Simulation summary

| Crystal | System | Functional | Remark | Result |
|---|---|---|---|---|
| single Pb atom on Se-deficient freestanding monolayer 1T-PtSe2, with a closest pair of Se atoms removed from the top and bottom surfaces | at the transition state for passing through | r2SCAN+rVV10 | - | atom–sheet distance, measured from the sheet's mid-plane 1.16 Å; Bader charge of Pb 0.77 e; Hirshfeld spin moment of Pb 0.02 μB; total spin moment of the cell 0.0 μB; d_min(Pb–Pt) 2.60 Å; energy cost of deforming the sheet 2.28 eV |
| one Si atom on free-standing monolayer 1H-WS2 with two S vacancies, one in each face and as close as they can be | where it lands | r2SCAN+rVV10 | bonds of the sheet break open | distance along the surface normal from the sheet mid-plane 1.36 Å; Bader charge on Si 0.36 e; magnetic moment of Si inside the projector-augmented-wave sphere 0.00 μB; shortest distance between the guest Si and the W atoms of the sheet 2.34 Å; maximum displacement d_max of any atom in the sheet 0.32 Å; M_tot (spin) 0.00 μB |
| individual Sr atom on a free-standing 1H-MoSe2 membrane with a single-atom Mo vacancy | at the transition state for passing through | r2SCAN+rVV10 | - | atom–sheet distance, measured from the sheet's mid-plane 2.08 Å; Bader charge of Sr 1.47 e; Hirshfeld spin moment of Sr 0.01 μB; total spin moment of the cell 2 μB; d_min(Sr–Se) 2.71 Å; energy cost of deforming the sheet 2.37 eV |
| Ca adatom on free-standing 1H-phase MoS2 monolayer with three missing S columns about a single ring | where it lands | r2SCAN+rVV10 | this method missed its lab check | atom–sheet distance, measured from the sheet's mid-plane 2.64 Å |
| single Sc atom on S-deficient freestanding monolayer 1T-HfS2, with a closest pair of S atoms removed from the top and bottom surfaces | at the transition state for passing through | r2SCAN+rVV10 | - | atom–sheet distance, measured from the sheet's mid-plane 0.94 Å; Bader charge of Sc 1.58 e; d_min(Sc–S) 2.46 Å; d_min(Sc–Hf) 2.88 Å; energy cost of deforming the sheet 2.83 eV |
| single H atom on a freestanding h-BN monolayer with one B vacancy | at the transition state for passing through | r2SCAN+rVV10 | the top is no saddle, but the path's highest minimum | distance along the surface normal from the sheet mid-plane 0.36 Å; Bader charge on H 0.49 e; magnetic moment of H inside the projector-augmented-wave sphere 0.00 μB; shortest distance between the guest H and the N atoms of the sheet 1.01 Å; maximum displacement d_max of any atom in the sheet 0.71 Å; substrate deformation energy 0.15 eV |
| one O atom on free-standing graphene with a divacancy whose 4 rim atoms each carry one H | where it lands | r2SCAN+rVV10 | - | distance along the surface normal from the sheet mid-plane 1.27 Å; Bader charge on O -0.85 e; magnetic moment of O inside the projector-augmented-wave sphere 0.00 μB; shortest distance between the guest O and the C atoms of the sheet 1.45 Å; maximum displacement d_max of any atom in the sheet 0.40 Å; M_tot (spin) 0.00 μB |
| one Ga atom on free-standing monolayer 1H-MoS2 with O substituting both S atoms of one column | where it lands | r2SCAN+rVV10 | this method missed its lab check | atom–sheet distance, measured from the sheet's mid-plane 3.08 Å |